Simulation summary

Ti on the Si site at the (101) twin boundary in MnP-type NiSi, 0.99 at/nm² of solute by r2SCAN (remark: not checked against measurements; a lower structure may exist) => segregation energy from the same sort of site in bulk NiSi (negative if bound) (most stable site) -1.03 eV